Relaxed structures from a DFT study of these cases:
- Mo(CO)6 adsorbed on a full inhibitor layer of benzenethiol (bound by PhSH → C6H5S* + ½ H2; 2.0 per nm²) on bare W(110)
- the reaction [C6H5S]* + Mo(CO)6 → [C6H5S]Mo(CO)5* + CO at a full inhibitor layer of benzenethiol (bound by PhSH → C6H5S* + ½ H2; 2.0 per nm²) on bare W(110)
- the reaction Mo(CO)6 → Mo(CO)5* + CO* at a full inhibitor layer of benzenethiol (bound by PhSH → C6H5S* + ½ H2; 2.0 per nm²) on bare W(110)
- Mo(CO)6 adsorbed on a full inhibitor layer of benzenethiol (bound by PhSH → C6H5S* + ½ H2; 2.0 per nm²), less one molecule per cell, on bare W(110)

They can include metastable forms and reference structures, such as a clean host or a free molecule. Learned potentials proposed many of the starting structures, and made any amorphous part.

A slab (C18H10MoO6S2W84), relaxed in r2SCAN+rVV10 with the first 42 atoms held:
121
Lattice="12.9382 0 0 -5.9863 11.47 0 0 0 25" pbc="T T F"
W 3.862 0.273 6
W 11.586 0.819 6
W 6.373 1.365 6
W 1.159 1.912 6
W 8.883 2.458 6
W 3.669 3.004 6
W -1.545 3.55 6
W 6.179 4.096 6
W 0.965 4.643 6
W 8.69 5.189 6
W 3.476 5.735 6
W -1.738 6.281 6
W 5.986 6.827 6
W 0.772 7.374 6
W 8.497 7.92 6
W 3.283 8.466 6
W -1.931 9.012 6
W 5.793 9.558 6
W 0.579 10.104 6
W -4.635 10.651 6
W 3.09 11.197 6
W 0 0 8.235
W 7.724 0.546 8.235
W 2.51 1.092 8.235
W 10.235 1.639 8.235
W 5.021 2.185 8.235
W -0.193 2.731 8.235
W 7.531 3.277 8.235
W 2.317 3.823 8.235
W 10.042 4.37 8.235
W 4.828 4.916 8.235
W -0.386 5.462 8.235
W 7.338 6.008 8.235
W 2.124 6.554 8.235
W -3.09 7.101 8.235
W 4.635 7.647 8.235
W -0.579 8.193 8.235
W 7.145 8.739 8.235
W 1.931 9.285 8.235
W -3.283 9.832 8.235
W 4.441 10.378 8.235
W -0.772 10.924 8.235
W -1.555 3.532 10.45
W 6.181 4.101 10.437
W 0.773 7.375 10.448
W -4.632 10.66 10.445
W 3.869 0.253 10.462
W 11.574 0.804 10.476
W 6.384 1.383 10.486
W 1.16 1.905 10.485
W 8.88 2.445 10.502
W 3.683 3.003 10.465
W 0.955 4.652 10.472
W 8.679 5.184 10.489
W 3.469 5.727 10.451
W -1.726 6.277 10.468
W 5.963 6.822 10.462
W 8.485 7.934 10.464
W 3.287 8.458 10.488
W -1.933 9.004 10.451
W 5.798 9.568 10.488
W 0.572 10.108 10.485
W 3.078 11.191 10.521
W 5.029 2.158 12.596
W -0.221 2.73 12.648
W -0.388 5.452 12.594
W 7.324 5.987 12.644
W 4.647 7.648 12.642
W 7.136 8.708 12.592
W -0.779 10.937 12.634
W 2.498 1.072 12.651
W 10.243 1.723 12.74
W 7.486 3.259 12.721
W 2.337 3.819 12.673
W 10.082 4.374 12.661
W 4.86 4.905 12.7
W 2.135 6.521 12.718
W -3.091 7.111 12.664
W -0.609 8.183 12.708
W 1.87 9.163 12.669
W -3.307 9.858 12.692
W -5.973 11.46 12.687
W 7.716 0.452 12.806
W 4.442 10.358 12.777
C 8.67 2.161 14.189
C 2.283 10.476 14.342
C 5.475 11.275 14.359
S 1.476 2.387 14.505
S 8.958 5.73 14.522
C 3.908 6.333 14.623
C -1.62 9.7 14.622
O 7.877 3.094 14.712
C -3.802 8.547 14.745
C 2.436 3.903 14.831
C 3.886 3.866 14.767
C 1.747 5.169 14.848
C -3.096 7.277 14.818
O 1.885 9.342 14.773
O 6.661 11.307 14.809
C 4.645 5.086 14.878
C 2.469 6.401 14.902
C -1.657 7.25 14.854
H 4.46 7.252 14.906
C -0.896 8.454 14.897
C -3.066 9.779 14.873
H -1.064 10.615 14.906
H 4.366 2.93 15.067
H 8.084 8.54 15.053
Mo 9.532 0.463 15.223
H 0.705 5.143 15.164
H -1.201 6.314 15.171
H 5.567 5.095 15.444
H 2.068 7.255 15.431
H 0.044 8.492 15.429
H -3.493 10.607 15.423
C 10.88 1.622 16.237
C 8.097 1.058 16.533
C 3.923 10.353 16.455
O 11.657 2.252 16.79
O 4.08 9.428 17.107
O 7.277 1.37 17.264
